DFT results

- titanium disilicide in Fddd, zinc atoms randomly occupying silicon lattice sites, concentration 9% on the silicon sublattice, 6.2 per 100 sites overall: r²SCAN on PBEsol geometries approximate relative contribution of titanium to the PDOS at E_F 81 %, approximate relative contribution of silicon to the PDOS at E_F 15 %, approximate relative contribution of zinc to the PDOS at E_F 4 %
- Rh in Fm-3m, randomly placed Pt atoms on Rh sites, 25.0 per 100 lattice sites: r²SCAN on PBEsol geometries approximate relative contribution of rhodium to the PDOS at E_F 80 %, approximate relative contribution of platinum to the PDOS at E_F 20 %
- a-Ti72B18N10, amorphized by a melt-quench cycle: r²SCAN on PBEsol geometries (remark: a learned potential made the glass) approximate fraction of the projected DOS at the Fermi energy on Ti atoms 97 %, approximate fraction of the projected DOS at the Fermi energy on B atoms 2 %, approximate fraction of the projected DOS at the Fermi energy on N atoms 1 %
- Ta in Im-3m, randomly placed Ag atoms on Ta sites, 3.0 per 100 lattice sites: r²SCAN on PBEsol geometries approximate relative contribution of tantalum to the PDOS at E_F 99 %, approximate relative contribution of silver to the PDOS at E_F 1 %
- W in Im-3m, randomly placed Ru atoms on W sites, 6.0 per 100 lattice sites: r²SCAN on PBEsol geometries approximate relative contribution of tungsten to the PDOS at E_F 85 %, approximate relative contribution of ruthenium to the PDOS at E_F 15 %
- zirconium disilicide in Cmcm, silicon atoms randomly occupying zirconium lattice sites, concentration 35% on the zirconium sublattice, 11.8 per 100 sites overall: r²SCAN on PBEsol geometries (remark: the lattice partly rebuilt itself on relaxing; not fully relaxed) approximate relative contribution of zirconium to the PDOS at E_F 47 %, approximate relative contribution of silicon to the PDOS at E_F 53 %